Task: estimate the r2SCAN with HSE06 band edges result for the Cl(O) defect in Sr6ZrO8 (strontium zirconium oxide) [Fm-3m, #225] (Wyckoff 24e, fractional coordinates (0.21, 0, 0), defect formation energy minimized over allowed chemical potentials) (remark: further charges may be stable).
Answer: defect formation energy E^f for a mid-gap Fermi level -0.66 eV

Task: estimate the r2SCAN result for NaY(SO4)2 (sodium yttrium sulfate) [P2_1/m, #11] (temperature: 300 K).
Answer: four-phonon share of heat-carrying phonon scattering in per cent 11 and wave-like tunneling share of κ_L in percent 15

Task: estimate the r2SCAN result for Ba2CoCuN (barium cobalt copper nitride) [P4/mmm, #123].
Answer: minimum spin-wave velocity 59 km s⁻¹

Q: What does r2SCAN give for PbB5O7F3 [Cmc21]?
A: The √⟨u_a²⟩ of Pb at 298 K is 0.085 Å, the rms displacement of Pb along the b axis at 298 K is 0.114 Å, the square root of the c-axis mean-square displacement (MSD) of Pb at 298 K is 0.097 Å, the √⟨u_a²⟩ of B at 298 K is 0.074 Å, the rms displacement of B along the b axis at 298 K is 0.119 Å and the square root of the c-axis mean-square displacement (MSD) of B at 298 K is 0.086 Å.

Task: estimate the r2SCAN with HSE06 band edges result for the Mg(W) defect in cubic double perovskite barium magnesium tungstate (Δμ at the growth limit of lowest defect ΔH_f).
Answer: formation energy (charge -3, Fermi level at VBM) 9.20 eV and formation energy (charge -4, Fermi level at VBM) 11.57 eV

Task: estimate the r2SCAN result for CaH2P4O12 [P2_1/c, #14] (temperature: 300 K).
Answer: a-axis lattice thermal conductivity of a single 100 nm grain 1.5 W/mK, phonon thermal conductivity in the b direction inside one 100 nm grain 1.8 W/mK and c-axis lattice thermal conductivity of a single 100 nm grain 3.0 W/mK

Q: What does r2SCAN give for CaIrAlSi2 [I-4m2]?
A: The electric field gradient V_zz at Ir is -5.82 ×10²¹ V/m² and the EFG asymmetry parameter η at the Ir site is 0.00.

Task: estimate the r2SCAN+SOC result for AgAl5Te8 (silver aluminum telluride) [P-42m, #111] (remark: The undoped crystal's own electrons and holes change the coefficient by 10 μV/K or more up to 10¹⁸ per cm³ at 900 K, and the second set's often at heavier doping and lower temperature too. Those values hang on the gap, and on giving electrons and holes the same relaxation time. r2SCAN usually makes a gap too narrow. HSE06 gives these bands a gap of 1.63 eV).
Answer: undoped thermopower S at 600 K with relaxation time inversely proportional to the DOS -693 uV/K

Q: What does r2SCAN give for Na4CrNp3N8 (sodium chromium neptunium nitride) [C2/m, #12]?
A: The energy above the convex hull is 63 meV per atom.

Task: estimate the r2SCAN+rVV10 result for Ba6RhO2 [C2/m].
Answer: magnetization M 0.00 μB per atom

Q: What does r2SCAN+SOC give for TiCrPt6 [P4/mmm]?
A: The magnetic anisotropy energy density is 0.24 MJ/m³, the magnetic anisotropy ΔE is 0.18 meV per magnetic atom, the anisotropy field is 1.8 T, the magnetic hardness parameter √(K/(μ₀M_s²)) is 1.68 and the BH_max limit is 21 kJ/m³.

Q: What does r2SCAN+SOC give for the Mg-Co-In compound MgCoIn2 [Imm2, #44]?
A: The magnetic anisotropy energy density is 0.24 MJ/m³ and the magnetic anisotropy ΔE is 0.12 meV per magnetic atom.

Q: What does r2SCAN with HSE06 band edges give for the Ga(Si) defect in MnAlSi (manganese aluminum silicide) [I4mm, #107] (Δμ at the growth limit of lowest defect ΔH_f)?
A: The defect formation energy E^f for a mid-gap Fermi level is 0.59 eV.

Task: estimate the r2SCAN result for Ca2Ir2O7 (calcium iridium oxide) [Fd-3m, #227].
Answer: Ir NQCC (absolute value) 405 MHz and highest NQR transition frequency for Ir 203 MHz

Q: What does r2SCAN give for the Gd-Os compound Gd3Os [Pnma, #62]?
A: The electric field gradient V_zz at Os is 13.9 ×10²¹ V/m², the EFG asymmetry parameter η at the Os site is 0.13, the Os NQCC (absolute value) is 289 MHz and the highest NQR transition frequency for Os is 145 MHz.

Task: estimate the r2SCAN+rVV10 and r2SCAN result for Ag2CdSnSe2S2 [Fmm2].
Answer: polaron-renormalised hole mass 0.45 m_e